[DFT-r2SCAN] HfC (Fm-3m), Fe migration by the vacancy mechanism, on Hf's site, paired with a vacancy of Hf (remark: this method missed its lab check; a lower path may be missing): activation energy of diffusion at a fixed vacancy concentration = 3.27 eV
[optB86b-vdW on r²SCAN geometries] IrSi (iridium monosilicide) (Pnma, #62), Nb diffusing by the vacancy mechanism, on Ir's site, paired with a vacancy of Ir, axes b < a < c (remark: the same calculation in r2SCAN missed its lab check; an upper bound): activation energy of diffusion at a fixed vacancy concentration = 2.69 eV
[PBEsol on r²SCAN geometries] TaSi2 (tantalum disilicide) (P6222, #180), Nb diffusing by the vacancy mechanism, on Ta's site, paired with a vacancy of Ta (remark: the same calculation in r2SCAN missed its lab check; an upper bound): activation energy of diffusion at a fixed vacancy concentration = 5.56 eV
[DFT-r2SCAN] RhAl (rhodium aluminide) (Pm-3m, #221), K diffusing by the vacancy mechanism, on Al's site, paired with a vacancy of Al (remark: this method missed its lab check; an upper bound): activation energy of diffusion at a fixed vacancy concentration = 2.03 eV
[RPBE on r²SCAN geometries] RuAl (Pm-3m), Mo migration by the vacancy mechanism, starting from Mo on Ru's site and a vacancy of Ru, whose lowest pair has Mo moved to Al's site (remark: the same calculation in r2SCAN missed its lab check; an upper bound): activation energy of diffusion at a fixed vacancy concentration = 2.03 eV
[PBEsol on r²SCAN geometries] OsAl (Pm-3m, #221), Ru diffusing by the vacancy mechanism, on Os's site, paired with a vacancy of Os (remark: the same calculation in r2SCAN missed its lab check; an upper bound): activation energy of diffusion at a fixed vacancy concentration = 2.95 eV
[optB86b-vdW on r²SCAN geometries] HfB2 (hafnium diboride) (P6/mmm, #191), Re diffusing by the vacancy mechanism, on Hf's site, paired with a vacancy of Hf (remark: the same calculation in r2SCAN missed its lab check; may not be converged with the cell's size): activation energy of diffusion at a fixed vacancy concentration = 5.22 eV
[RPBE on r²SCAN geometries] TiSi2 (titanium disilicide) (Cmcm, #63), Bi diffusing by the vacancy mechanism, on Si's site, paired with a vacancy of Si, axes a < c < b (remark: the same calculation in r2SCAN missed its lab check): activation energy of diffusion at a fixed vacancy concentration = 0.26 eV
[PBEsol on r²SCAN geometries] TaN (P-62m), V migration by the vacancy mechanism, on Ta's site, paired with a vacancy of Ta (remark: the same calculation in r2SCAN missed its lab check; may not be converged with the cell's size): activation energy of diffusion at a fixed vacancy concentration = 4.05 eV
[DFT-r2SCAN] RuSi (Pm-3m), Ga migration by the vacancy mechanism, on Ru's site, paired with a vacancy of Ru (remark: this method missed its lab check; may not be converged with the cell's size): activation energy of diffusion at a fixed vacancy concentration = 3.31 eV
[DFT-r2SCAN] AuAl2 (purple gold) (Fm-3m, #225), Rh diffusing by the vacancy mechanism, on Al's site, paired with a vacancy of Al (remark: this method missed its lab check): activation energy of diffusion at a fixed vacancy concentration = 0.80 eV
[optB86b-vdW on r²SCAN geometries] MoN (molybdenum mononitride) (Pnma, #62), Cr diffusing by the vacancy mechanism, on Mo's site, paired with a vacancy of Mo, axes b < c < a (remark: the same calculation in r2SCAN missed its lab check; the perfect host can distort, which makes this less sure): activation energy of diffusion at a fixed vacancy concentration = 2.46 eV
[optB86b-vdW on r²SCAN geometries] ScAl (Pm-3m, #221), Mo diffusing by the vacancy mechanism, starting from Mo on Sc's site and a vacancy of Sc, whose lowest pair has Mo moved to Al's site (remark: the same calculation in r2SCAN missed its lab check; the whole cell distorts, so it may depend on the cell's size): activation energy of diffusion at a fixed vacancy concentration = 1.31 eV
[PBEsol on r²SCAN geometries] Nb4N3 (I4/mmm, #139), Mn diffusing by the vacancy mechanism, on Nb's site, paired with a vacancy of Nb (remark: the same calculation in r2SCAN missed its lab check): activation energy of diffusion at a fixed vacancy concentration = 3.20 eV
[DFT-r2SCAN] RuTi (Pm-3m, #221), Sb diffusing by the vacancy mechanism, on Ru's site, paired with a vacancy of Ru (remark: this method missed its lab check; a structure wasn't relaxed in its final electronic state; an upper bound): activation energy of diffusion at a fixed vacancy concentration = 4.00 eV
[PBEsol on r²SCAN geometries] NbB2 (niobium diboride) (P6/mmm, #191), W diffusing by the vacancy mechanism, on Nb's site, paired with a vacancy of Nb (remark: the same calculation in r2SCAN missed its lab check): activation energy of diffusion at a fixed vacancy concentration = 5.87 eV